Calculated properties

amorphous phase of CaMgSi<sub>2</sub>O<sub>6</sub>, reaction Mg-O + H2O → Mg-OH + H-O of one molecule with one Mg-O bond, averaged over 3 representative bonds
functional: r2SCAN on r2SCAN+rVV10 geometries
remark: barely checked against measurements; a learned potential made the glass; probably about 0.2 eV too low, to judge by coupled cluster on molecules; the search is unsure in glasses with a metal; at some sites the attacked bond doesn't fully break
energy of the activated complex relative to the free gas and the bare glass: 1.00 eV

gaseous Mo(NtBu)2F2, name: bis(tert-butylimido)difluoromolybdenum
functional: ωB97X-D3(BJ)
central atom–ligand distance d(Mo–N): 1.708 Å
central atom–ligand distance d(Mo–F): 1.877 Å
θ_F-Mo-F: 115 deg
θ_F-Mo-N: 108 deg
θ_N-Mo-N: 110 deg

tetragonal P4mm PbTiO<sub>3</sub>(001) ferroelectric capacitor with Pt(001) electrodes under short-circuit boundary conditions, 16 cation planes thick, ending in TiO2 below and PbO above, fcc Pt strained to fit the film, abrupt single-domain model, polarized toward the top interface
functional: TASK on r2SCAN+rVV10 geometries
remark: not checked against measurements
out-of-plane E-field in the film (negative if depolarizing): -0.4 MV/cm

adsorbed MoO(CH<sub>2</sub>CHCH<sub>2</sub>) on Mo(111)
functional: rev-vdW-DF2
nearest-neighbour distance from adsorbate Mo to surface Mo: 2.59 Å
shortest C–Mo bond length between adsorbate and surface: 2.33 Å
shortest H–Mo bond length between adsorbate and surface: 2.01 Å
shortest O–Mo bond length between adsorbate and surface: 2.02 Å
d<sub>max</sub>(Mo-C) within the adsorbate: 2.34 Å
d_C–H of the adsorbed species: 1.19 Å

loss of a C atom from CCO* to the Rh(211) surface, leaving CO* + C*
functional: RPBE//rev-vdW-DF2
remark: not checked against measurements
reaction energy for separately adsorbed reactants and products: -1.00 eV

clean Si(001)-2×1, band of the scissor of SiH2 bonded to two Si (one mode per cell) at the reacting site after the step SiH2(g) → SiH2* (at the two atoms of one dimer (bare Si and bare Si)), 2.4 nm² cell
functional: PBEsol
remark: the product may have lower forms
vibrational frequency in the harmonic approximation: 829 cm^-1

orthorhombic Cu<sub>3</sub>Al in Pmmn, off-stoichiometric with 0.2 at% extra Al, axes chosen so that a < b
functional: PBEsol + dilute-defect thermodynamics
remark: the same calculation in r2SCAN missed its lab check on diffusion in compounds
total effective barrier to diffusion via V_Al in the a direction at 300 °C, formation and migration included: 2.86 eV
total effective barrier to diffusion via V_Cu in the a direction at 300 °C, formation and migration included: 1.83 eV
Q<sub>eff</sub> ∥ a (300 °C, Cu antisite-vacancy pair, formation + migration): 3.42 eV
E<sub>a</sub>,eff(Cu_i, ∥a, 300 °C), formation plus migration: 3.41 eV

Hf(OEt)4 adsorbed on TiN(111), with a full layer of O in the places of the next N, undissociated, 0.68 molecules/nm²
functional: vdW-DF2
remark: not checked against measurements; an idealized termination; counts from the monomer, though the vapour can be largely dimers; at best metastable, as a reacted form is lower in r2SCAN+rVV10; a bond of the surface opens
E<sub>ad</sub> (negative values indicate attraction to the surface): -2.25 eV

gas-phase reaction CuCp(CNMe) → CuCp + CNMe, CNMe: methyl isocyanide
functional: a collision-limit estimate on ωB97M(2)//PBE0-D3(BJ)
remark: not checked against measurements
log10 of the upper limit to the high-pressure-limit rate constant (s⁻¹) at 200 °C: -9.9
log10 of the upper limit to the high-pressure-limit rate constant (s⁻¹) at 300 °C: -5.2
log10 of the upper limit to the high-pressure-limit rate constant (s⁻¹) at 400 °C: -1.9

alpha-Si<sub>3</sub>N<sub>4</sub>, Sr-for-Si substitution, at the 6c position, 4 × N at ⟨d⟩ = 1.74 Å
functional: r2SCAN
remark: this charge state isn't settled
Sr site-projected magnetic moment inside the PAW augmentation sphere, defect charge +3: 0.00 μB

P63mc 4H-SiC with 6.25% Sn occupancy of the Si sublattice (3.0×10²¹ cm⁻³), r2SCAN cell dimensions of the dopant-free crystal, periodic neutral dopants, h site 4-fold coordinated by C, local point group 3m, spin-orbit effects excluded
functional: TASK on r2SCAN geometries
remark: not checked against measurements; another form is close in energy, and other methods may prefer it
shift of the lowest VBM sublevel (doped − undoped): -0.456 eV
lowest-sublevel spectral weight of the split valence band edge E<sub>v</sub>: 20 %
doping shift ΔE<sub>v</sub> of the second-lowest-energy component of the split VB edge: 0.146 eV
SW of the 2nd-lowest VBM sublevel: 74 %

vapor-phase ligand metathesis of AlF<sub>3</sub> with Al(CH<sub>3</sub>)<sub>2</sub>Cl giving AlClF<sub>2</sub> and Al(CH<sub>3</sub>)<sub>2</sub>F
functional: r2SCAN-D4//ωB97X-D3(BJ)
remark: not checked against measurements
ΔH<sub>rxn</sub> at 298 K: -0.6 kJ/mol

an isolated pair of neutral Cr and Rh atoms, lowest electronic state found
functional: scalar-relativistic r2SCAN
highest occupied one-electron energy level at an internuclear separation of 2 Å: -4.19 eV

Al<sub>2</sub>O<sub>3</sub>/Al<sub>0.25</sub>Ga<sub>0.75</sub>N(0001), Al atom (bonded to 2 O at 1.78 to 1.87 Å and 2 N at 1.79 to 1.85 Å; 1.7 Å from the defect's centre; 0.7 Å into the amorphous Al2O3 from the interface at the N face (000-1) of Al0.25Ga0.75N) at an O vacancy (charge 0; 1.1 Å into the amorphous Al2O3 from the interface at the N face (000-1) of Al0.25Ga0.75N) in a stack
functional: r2SCAN ΔSCF on HSE06 geometries
remark: atoms' shifts narrowly missed their lab check; one small model of the interface; the glass has partly ordered; atoms move off their sites; the frozen core made Al's shifts 12% off in test molecules; includes this model's interface dipole
Al 2p core-level shift relative to the mean binding energy inside defect-free Al<sub>0.25</sub>Ga<sub>0.75</sub>N: 0.13 eV

an adlayer of atomic Br on Si-terminated tetragonal MoSi2(112), 1.24 nm² cell
functional: RPBE//rev-vdW-DF2
remark: not checked against measurements; the surface itself rearranges; may be far too high, as forms that rebuild the surface were set aside
integral formation energy per adsorbate at 10.5 nm⁻², referred to gaseous Br<sub>2</sub>: -0.64 eV

4H-SiC(0001), with one H on each top Si atom, after adsorbing 1.0 HF per nm², reaction HF(g) → HF(surface, split or whole), 0.98 nm² supercell
functional: r2SCAN+rVV10
remark: this method missed its lab check on metals; a rebuilt layer, which a real surface needn't reach; on the hexagonally stacked one of this polytype's two terraces
average reaction energy from zero to this coverage: -0.03 eV

thermal ALD of PtSi on Si-terminated PtSi(011) (b < a < c setting) using Pt(CH<sub>3</sub>)<sub>2</sub>(CO)<sub>2</sub> followed by SiH<sub>3</sub>N(CH<sub>3</sub>)<sub>2</sub>, doses: 10 Pa for 2 s then 100 Pa for 10 s, with 5 s purges
functional: a mean-field microkinetic model on rev-vdW-DF2 (worse than guessing on published processes)
remark: this model missed its lab check; growth from the precursor alone may be false; the model has no sink for the precursor's carbon, so any that stays limits growth; saturation is unsure, as dense layers rebuild the surface; no growth of PtSi, with solid SiC favoured; that may be false, as this functional puts deposition too far uphill; not yet steady
net GPC (Pt, 100 °C): 0.00 atoms/nm²
net GPC (Si, 100 °C): 0.00 atoms/nm²

Ag–I pair (neutral atoms, isolated), different orbitals for different spins, lowest state found
functional: scalar-relativistic PBE0
remark: unlike r2SCAN's
number of excess majority-spin electrons at a distance of 0.7 Å: 2

pristine (111) facet of Cu, ordered monolayer of the carboxylic acid C12H25NO2 (R-COOH → RCOO* + ½ H2, R = 11-aminoundecyl), 3.64 molecules/nm², 1 per cell
functional: rev-vdW-DF2
remark: this kind of calculation missed its lab check; such tilts were far too large
chain tilt θ<sub>t</sub> away from the perpendicular to the surface: 48 deg

HCl on an AlN(10-10) slab terminated by one NH<sub>2</sub> per top Al atom and one H per top N atom, undissociated, 1.08 molecules/nm²
functional: HSE06-D3//r2SCAN+rVV10
remark: not checked against measurements; at best metastable, as a reacted form is lower in r2SCAN+rVV10
E<sub>ad</sub> (negative values indicate attraction to the surface): -0.19 eV

interstitial proton attached to O at the 180° domain wall lying in the (010) plane of the polar o-phase (Pca2₁) of HfO<sub>2</sub>, with the tetragonal pattern reversed and the polar layers in register, which is locally Pbca, charge +1, defect at (0.25, 0.25, 0.25) of the non-polar parent's cell, 4-fold O site, one defect per 53 Å² of wall, wall moving with oxygen staying in its cation tetrahedron
functional: r2SCAN+rVV10
remark: not checked against measurements
domain-wall motion barrier without the defect, for the same wall area: 2.124 eV

second transition state in the aqueous cleavage of the Si-O bond of SiH2(OSiH3)-OSiH3 (a cluster model of hydrogen silsesquioxane) by acid hydrolysis with H3O⁺, 3 further explicit waters, etchant at 1 mol/L, associative path; at this point: Si-O breaks and H transfer
functional: B3LYP-D4/C-PCM
interatomic distance r(Si-O) for the bond to the departing group: 2.063 Å
imag. freq. (abs. value): 510 cm^-1

the gas-phase dissociation ZrCpBr → ZrBr + Cp
functional: ωB97M-V//ωB97X-D3(BJ)
remark: not checked against measurements; a ground state's spin is unsure
D_0: 5.01 eV

an adlayer of acac on Ni/Si-terminated NiSi(010) (axes b < a < c), 1.16 nm² cell, acac: acetylacetonate
functional: rev-vdW-DF2
work function at an adsorbate density of 3.5 nm⁻²: 3.21 eV
adsorbate Bader charge, averaged over the adlayer, at 3.5 adsorbates/nm²: -1.36 e
work function at an adsorbate density of 4.3 nm⁻²: 4.23 eV
adsorbate Bader charge, averaged over the adlayer, at 4.3 adsorbates/nm²: -1.22 e